Within DFT-r2SCAN, BaAuIn4 (Cmcm) is found to have a number of electrons in occupied 5p states per In atom of 2.1 and a centroid of the occupied In 5p PDOS (E$_F$ = 0) of -2.90 eV. MgAs$_2$Te$_4$ (R$\bar{3}$m, No. 166) was studied in r2SCAN+rVV10, where its calculated direct-gap volume deformation potential a$_V$ equals 4.30 eV and its bulk modulus −V(∂P/∂V) equals 32.1 GPa. MoK$_3$O$_4$F (Pnma, No. 62) was studied in DFT-r2SCAN, where its enthalpy of formation equals -2.43 eV/atom. intermetallic Mg$_2$Ag$_3$Al$_2$ (C2/m, No. 12) was studied in DFT-r2SCAN (remark: metallic, and in good metals electrons carry most of the heat), where its ratio of bulk modulus to shear modulus equals 2.64, its longitudinal wave speed c$_L$ equals 4.49 km s⁻¹, its transverse elastic wave velocity v$_t$ equals 2.25 km s⁻¹, its average speed of sound equals 2.52 km s⁻¹, its Debye temperature equals 290 K and its minimum lattice thermal conductivity equals 0.74 W/m·K.